DFT results

We ran r²SCAN on monoclinic Pd3TiSi3 [Pm] and found that its formation energy is -0.5 eV/atom.

When CuWNO6 [P-1] is calculated with r²SCAN+rVV10, the formation energy is -1.2 eV/atom.

When monoclinic MoNSeO7 [P2_1] is calculated with r²SCAN+rVV10, the formation energy is -1.1 eV/atom.

When cubic W7Sc [Im-3m] is calculated with r²SCAN, the formation energy is 0.1 eV/atom.

When triclinic TaInTl2S5 [P-1] is calculated with r²SCAN, the formation energy is -0.8 eV/atom.

When orthorhombic Nb7B2 [Pmma] is calculated with r²SCAN, the formation energy is -0.4 eV/atom.

We ran r²SCAN on trigonal Zr2SrAs3 [P-3m1] and found that its formation energy is -1.4 eV/atom.

We ran r²SCAN on MnSbO4 [I41md] and found that its formation energy is -1.8 eV/atom.

We ran r²SCAN on orthorhombic Mn2Si3O8 [P222_1] and found that its formation energy is -2.7 eV/atom.

We ran r²SCAN on monoclinic silver metaantimonate (AgSbO3) [C2/m] and found that its formation energy is -1.1 eV/atom.

When tetragonal sulfur(II) fluoride (SF2) [P4_2/mnm] is calculated with r²SCAN, the formation energy is -0.6 eV/atom.

We ran HSE on Mg3(BO3)(CO3)(OH) [C2] and found that its formation energy is -2.3 eV/atom.

We ran r²SCAN on Mn2AlGe2 [P4/nmm] and found that its formation energy is -0.1 eV/atom.

When tetragonal MoSc [P4/nmm] is calculated with r²SCAN, the formation energy is 0.0 eV/atom.

We ran r²SCAN on orthorhombic MoNbC [Fdd2] and found that its formation energy is -0.4 eV/atom.

When NiScSe [P2/m] is calculated with r²SCAN+rVV10, the formation energy is -1.2 eV/atom.